DFT results

SG4 run on Sn3Ge3S2Se2Te2 [Pmn21, orthorhombic], superlattice, 2/2 stacking (remark: doubtful: it relaxed to a cell whose proportions differ from the given one's by over 8%) finished: formation energy = -0.27 eV per atom
HSE06 run on Nb2Mo2C3 [R-3m, rhombohedral], superlattice, 2/2 stacking finished: formation energy = -0.24 eV per atom
PBEsol run on Nb3Si [Pmmn] finished: formation energy = -0.25 eV per atom
MS2 run on RhCu4 [I4/m, tetragonal] (remark: doubtful: it includes the strain energy of another functional's geometry) finished: formation energy = 0.04 eV per atom